Simulation summary

Crystal & Symmetry & Theory & Plasma frequency ω_p [eV] & v_F,rms [×10⁵ m/s] & Figure of merit ρ_0λ [×10⁻¹⁶ Ω m²] & Lowest free-carrier plasma energy [eV] & Maximum plasma energy ħω_p [eV] & ρ × λ (best axis) [×10⁻¹⁶ Ω m²] \\
\hline
BaIn3Bi & I4mm & r2SCAN+rVV10 & 3.83 & 6.85 & 26.4 & 3.38 & 4.60 & 19.5 \\